Calculated properties

Task: estimate the rev-vdW-DF2 result for PtTe (R3̄m).
Answer: density ρ 10.96 g/cc, ΔE vs. competing phases 43 meV/atom and N(EF) 0.55 per eV per atom

Task: estimate the r2SCAN+rVV10 result for Fe₃Co₃Si₂ (Pn3̄m).
Answer: density ρ 7.72 g/cc, ΔE vs. competing phases -16 meV/atom, atomization energy per atom 5.32 eV atom⁻¹ and N(EF) 0.18 per eV per atom

Q: What does r2SCAN+rVV10 give for RbBi₂CuSe₃S (Cmcm)?
A: The density ρ is 6.42 g/cc and the atomization energy per atom is 3.26 eV atom⁻¹.

Task: estimate the r2SCAN meta-GGA result for NaEu₂ReH₆ (Fm3̄m).
Answer: density ρ 7.38 g/cc, ΔE vs. competing phases 36 meV/atom and atomization energy per atom 3.17 eV atom⁻¹